DFT results

HfTiN₂ in #166 by r²SCAN -> volume 10.6 Å³ per atom
Sr₂Nd₄Y₂Bi₄O₆Te in #139 by r²SCAN -> volume 24.3 Å³ per atom